First-principles data

Q: What does optB86b-vdW give for KBiTe (space group P-3m1)?
A: The E_f is -0.47 eV/atom.

Q: What does r2SCAN+U+rVV10 give for rhombohedral Ni2NdSbO6 (space group R3)?
A: The volume is 11.7 Å^3/atom.

Task: estimate the r²SCAN result for monoclinic Pd4AgNa7Te7Se (space group Cm).
Answer: volume 26.2 Å^3/atom

Q: What does r²SCAN give for triclinic ScCu3O3 (space group P-1)?
A: The calculated E_gap is 0.96 eV.